Crystal	System	Theory	Remark	Defect-induced band shift in cation layer 1 with respect to the Fermi level [eV]	Defect-induced band shift in cation layer 2 with respect to the Fermi level [eV]	Defect-induced band shift in cation layer 3 with respect to the Fermi level [eV]	Defect-induced band shift in cation layer 4 with respect to the Fermi level [eV]	Defect-induced band shift in cation layer 5 with respect to the Fermi level [eV]	Defect-induced band shift in cation layer 6 with respect to the Fermi level [eV]
a shorted capacitor of polar (Pca21) Hf0.5Zr0.5O2 (001) between Ti-ended TiN(111) electrodes	8 cation planes thick, ordered alloy, rock-salt TiN strained to fit the film, abrupt single-domain model, polarization counted from cubic fluorite, polarized from bottom to top, with one O vacancy between cation planes 1 and 2 from the bottom, on a site that is fourfold in the bulk, one per 79 Å², neutral cell, planes counted from the interface that the polarization points away from	r2SCAN+rVV10	not checked against measurements; the film became distorted at an interface	0.08	0.06	0.01	0.00	0.00	-0.01